At the r2SCAN with HSE06 band edges level, W on Zr's site in ZrW2O8 (P213) (in the growth that favours it most) (remark: further charges may be stable) shows a midgap formation energy of 0.04 eV. According to r2SCAN with HSE06 band edges, O vacancy in MgHf2O5 (Cmcm) (site 8f at 0 0.05 0.11, in the growth that favours it most) (remark: further charges may be stable) has a midgap formation energy of -0.03 eV. According to r2SCAN with HSE06 band edges, a Ge substitutional on B in α-lithium orthoborate (in the growth that favours it most) (remark: further charges may be stable) has a midgap formation energy of 2.17 eV. At the r2SCAN with HSE06 band edges level, a native Ti interstitial in normal spinel magnesium orthotitanate (in the growth that favours it most) shows a midgap formation energy of 0.60 eV. According to r2SCAN with HSE06 band edges, a Sn antisite on the Zn site in zinc hexafluorostannate (R$\bar{3}$, rhombohedral) (in the growth that favours it most) (remark: further charges may be stable) has a midgap formation energy of -1.40 eV. According to r2SCAN with HSE06 band edges, O on N's site in Zr3O3N2 (Cmcm) (in the growth that favours it most) (remark: further charges may be stable) has a midgap formation energy of -0.45 eV. At the r2SCAN with HSE06 band edges level, a Ba antisite on the Zn site in Ba1 O8 P2 Zn2 (P2$_{1}$/c, monoclinic) (site 4e at 0.43 0.07 0.71, in the growth that favours it most) shows a midgap formation energy of 1.62 eV. At the r2SCAN with HSE06 band edges level, a Ti antisite on the La site in layered perovskite lanthanum dititanate (P2$_{1}$, monoclinic) (site 2a at 0.35 0.54 0.89, in the growth that favours it most) (remark: further charges may be stable) shows a midgap formation energy of 0.03 eV. According to r2SCAN with HSE06 band edges, Al on Ge's site in LiGeBO4 (I-4) (in the growth that favours it most) (remark: further charges may be stable) has a midgap formation energy of 0.57 eV. At the r2SCAN+rVV10 with HSE06 band edges level, a Nb substitutional on Te in beta-thallium tellurite (in the growth that favours it most) shows a midgap formation energy of 1.53 eV. At the r2SCAN with HSE06 band edges level, Cl on O's site in Lu2WO6 (P212121) (site 4a at 0.18 0.64 0.82, in the growth that favours it most) (remark: further charges may be stable) shows a midgap formation energy of 0.18 eV. At the r2SCAN with HSE06 band edges level, Al on Ti's site in Ba2TiSnO6 (Fm-3m) (in the growth that favours it most) shows a midgap formation energy of 0.37 eV. At the r2SCAN with HSE06 band edges level, an O vacancy in indium niobate (C2/m, monoclinic) (site 4i at 0.13 0 0.99, in the growth that favours it most) shows a midgap formation energy of 0.54 eV. At the r2SCAN with HSE06 band edges level, a Sb substitutional on Sn in Mg6 O8 Sn1 (Fm$\bar{3}$m, cubic) (in the growth that favours it most) (remark: further charges may be stable; The perfect crystal gains by a distortion that a defect or a carrier set off in another calculation, so it is probably unstable at 0 K, and these numbers are for the undistorted form) shows a midgap formation energy of -0.61 eV. At the r2SCAN with HSE06 band edges level, a native Zn interstitial in LN-type zinc metatitanate (in the growth that favours it most) (remark: further charges may be stable) shows a midgap formation energy of 0.16 eV. According to r2SCAN with HSE06 band edges, Bi on Ti's site in Bi2Ti2O7 (C2/m) (in the growth that favours it most) (remark: further charges may be stable) has a midgap formation energy of 0.86 eV. At the r2SCAN with HSE06 band edges level, Mg on Ga's site in alpha-GaPO4 (P3121) (in the growth that favours it most) (remark: further charges may be stable) shows a midgap formation energy of 0.75 eV. According to r2SCAN with HSE06 band edges, a Ta substitutional on Zr in orthorhombic zirconium(IV) nitride (site 4c at 0.07 0.25 0.12, in equilibrium with the phases into which the crystal would decompose) (remark: further charges may be stable) has a midgap formation energy of -0.63 eV. At the r2SCAN with HSE06 band edges level, a N antisite on the O site in Al17 N3 O21 (P1, triclinic) (site 1a at 0.15 0.9 0.17, in the growth that favours it most) (remark: further charges may be stable) shows a midgap formation energy of 0.85 eV. At the r2SCAN with HSE06 band edges level, a Si substitutional on vanadium in K3 O3 S1 V1 (P2$_{1}$/m, monoclinic) (in the growth that favours it most) shows a midgap formation energy of 0.94 eV. At the r2SCAN with HSE06 band edges level, a native Y interstitial in Sc3 Se6 Y1 (P2$_{1}$/m, monoclinic) (in the growth that favours it most) (remark: further charges may be stable) shows a midgap formation energy of -0.82 eV. According to r2SCAN with HSE06 band edges, interstitial H in Ba8In8O19 (Cm) (in the growth that favours it most) has a midgap formation energy of 0.14 eV. According to r2SCAN with HSE06 band edges, a Gd substitutional on Zr in zirconia (Pca2$_{1}$, orthorhombic) (in the growth that favours it most) has a midgap formation energy of -0.05 eV. At the r2SCAN with HSE06 band edges level, a Mn substitutional on Ca in Ca4 F2 O7 Si2 (P2$_{1}$/c, monoclinic) (site 4e at 0.03 0.08 0.32, in the growth that favours it most) shows a midgap formation energy of 0.37 eV.